We ran DFT-r2SCAN on a-InGaZnO (In:Ga:Zn = 3:1:2) with one O atom replaced by F (O site with Ga–O = 1.95 Å and In–O = 2.08, 2.19, 2.27 Å before defect formation, EF = E_CBM, chemical potentials from ½F2 and ½O2) (remark: a learned potential made the glass; not checked against measurements; one site in one model) and found that its formation energy in charge state +1 is -0.81 eV.

We ran DFT-HSE06 on Hf-site Mg in HfZrO4 [Cmmm, no. 65] and found that its most positive thermodynamically stable charge state is 2 e and its lowest stable charge state q is -2 e.